r²SCAN+rVV10 predicts that the etch step (*O)HfF3 + HF(g) → *OH + HfF4(g) (HF breaking the last Hf-O back bond; once the site has reacted with 2 HF; Hf in place of the reacting Si atom; the site also has a dative bond to *OH) on low-cristobalite SiO2(101) carrying 4.9 single silanol (≡Si–OH) sites per nm² (1.63 nm² cell) (remark: the reference surface relaxed to a lower form) has a length of the new O-H bond in the product of 0.97 Å.